| Crystal | Space group | Case | Theory | Remark | Result |
|---|---|---|---|---|---|
| t-zirconium oxide | - | (1 0 0) surface, 5.4 Å slab | PBE | - | mean NN distance 2.062 Å; slab thickness d between the centres of the outermost atoms 4.007 Å; closest atom–atom distance 2.022 Å |
| PtNiSi2 | Pmc21, No. 26 | - | LDA | - | density of electronic states g(E) within roughly 0.2 eV on either side of the Fermi level 0.239 states/eV per atom |
| HfZrO4 | P-4m2 | neutral Hf vacancy, 24-atom cell | PBE | - | average outward relaxation of the first-neighbor shell around the defect 0.110 Å; largest host-atom relaxation distance 0.205 Å |
| Ti2HfCN2 | Imm2, No. 44 | (0 1 0) surface, 8.7 Å slab | optB88-vdW | - | density of electronic states g(E) within roughly 0.2 eV on either side of the Fermi level 0.312 states/eV per atom |
| MnFe6Co | Amm2 | - | r2SCAN | - | density of electronic states g(E) within roughly 0.4 eV on either side of the Fermi level 0.782 states/eV per atom; spin polarisation in the vicinity of the Fermi level 3.24 %; highest spin magnetic moment among all atomic sites 2.697 μB |
| iron diantimonide | - | (010)-oriented film, about 13 Å thick, with tin in place of the outermost antimony | PBEsol | - | mean NN distance 2.508 Å; vertical distance between the top and bottom atoms 11.18 Å; substituent–host NN distance in the slab 2.501 Å |
| CuAl7 | Cmmm, No. 65 | (0 1 0) surface, 11.5 Å slab | EAM (force field) | - | surface energy γ 1.1 J m⁻² |
| InBP2 | R3m, No. 160 | (11-20) surface, 3.6 Å slab | r²SCAN+SOC | doubtful: it includes the strain energy of another functional's geometry | surface energy γ 0.2 J m⁻² |